First-principles data

DFT (r2SCAN) gives Ti$_{8}$C$_{2}$N [C2/m, no. 12] a reflectance (450 nm) of 45 %, a reflectance (550 nm) of 50 %, a reflectance (633 nm) of 50 % and a reflectance (650 nm) of 50 %.

DFT (r2SCAN) gives Ca$_{6}$Fe$_{2}$Sn$_{7}$ [C2/m, no. 12] a sizes of spin moments (with spin-orbit coupling, Fe) of 2.88 μB.

r2SCAN+U predicts that LiCe2TiO6 [P21/c] has a formation energy of -3.4 eV per atom.

DFT (r2SCAN) gives SrCaPtAu [Amm2] a states at the Fermi level per eV per atom of its element (Sr 4d) of 0.38, a states at the Fermi level per eV per atom of its element (Ca 3d) of 0.25, a states at the Fermi level per eV per atom of its element (Pt 5d) of 0.12 and a states at the Fermi level per eV per atom of its element (Au 5d) of 0.030.

r2SCAN+rVV10 predicts that CsKEu2I6 [Amm2] has an effective density of valence states at 300 K of 1.3e+21 per cm³, a distance to the next valence band of its spin of 0.00 eV and a distance to the valence top of the other spin of 2.71 eV.

r2SCAN shifted to the HSE06 gap predicts that LiCd$_{2}$GaO$_{4}$ [I$\bar{4}$, no. 82] has a computed onset above band gap of 0.04 eV, an onset of direct absorption at 10 per μm of 3.19 eV, a direct absorption at 589 nm of 0.00 per μm and an efficiency of an ideal solar cell 0.5 μm thick by direct absorption of 10.8 %.

r2SCAN+U predicts that Mn$_{3}$CrO$_{6}$ [P1, no. 1] has a mean spins with what they induce (Cr) of 3 μB.

r2SCAN+rVV10 gives C$_{2}$H$_{8}$MnN$_{10}$ [P2$_{1}$, no. 4] an electrons per atom (filled shells, H 1s) of 0.5 and a band centre from the valence band top (filled shells, H 1s) of -6.22 eV.